Calculated properties

Task: estimate the DFT-r2SCAN result for MgCd₄Zn₂Te₇ (No. 44) (uniaxial [100] strain of -2%).
Answer: theoretical band gap Eg 1.38 eV

Task: estimate the PBEsol+D3(BJ) result for Tl₂Ga₂S₃Se (No. 160).
Answer: theoretical band gap Eg 0.19 eV

Q: What does MN15 give for Cd₅ZnS₂Te₄ (No. 8) (-1.5% biaxial strain parallel to (001))?
A: The theoretical band gap Eg is 2.32 eV.

Q: What does DFT-HSE06 give for MgIn₂Se₄ (No. 82)?
A: The theoretical band gap Eg is 2.37 eV.

Task: estimate the DFT-HSE06 result for Ga₃BiTe₂ (No. 139).
Answer: theoretical band gap Eg 0.00 eV

Q: What does GLLB-SC give for Ca2B2SiO7 (P-421m) (-1% uniaxial strain along [100])?
A: The theoretical band gap Eg is 9.87 eV.

Q: What does DFT-PBEsol give for Ni₄Au₃ (No. 139) (non-spin-polarized)?
A: The theoretical band gap Eg is 0.00 eV.

Q: What does HSE06+D3(BJ) give for Nb2ZrSeTe5 (P3m1)?
A: The theoretical band gap Eg is 0.00 eV.